{"compound": "CaFe2O4-type calcium gallate", "system": "O-site vacancy", "method": "the study of a defect in HSE06 (with r2SCAN's lattice and size correction)", "energy distance from the anion vacancy's deepest charge transition level to the closer band edge with the HSE06 hybrid functional [eV]": 1.47, "E_C − E_D (HSE06) [eV]": 1.47}
{"compound": "ceria (CeO2)", "space_group": "Fm-3m", "system": "O vacancy", "method": "the study of a defect in HSE06 (with r2SCAN's lattice and size correction)", "energy distance from the anion vacancy's deepest charge transition level to the closer band edge with the HSE06 hybrid functional [eV]": 0.50}